When a (100) slab of SrCu2AsSb (P4/nmm, no. 129) (slab thickness = 6.6 Å) is calculated with DFT (PBEsol), the surface energy is 0.77 J/m2.